Computed values

Q: What does r²SCAN+rVV10 give for the reaction Hf-N + HF → Hf-F + H-N of one molecule with one Hf-N bond in amorphous Hf2Si2O5N2 (at one 2.21 Å bond picked as typical, with the attacked Hf bonded to 5 O and 1 N, and the leaving N to 1 Si and 3 Hf at angles of 99°, 104° and 120° to the bond, in the product) (remark: a learned potential made the glass; other bonds change too; the molecule splits at another bond first; the attacked bond doesn't fully break)?
A: The distance between the attacked Hf and the leaving N is 2.28 Å, the separation between the Hf under attack and the incoming molecule's F is 2.07 Å, the F–H distance (F from the molecule, H the transferred atom) is 2.23 Å and the distance d(N–H) between the leaving and transferred atoms is 1.05 Å.